HfS2, 2D sheet by rev-vdW-DF2 → directionally averaged hole effective mass (harmonic mean) 0.262 m₀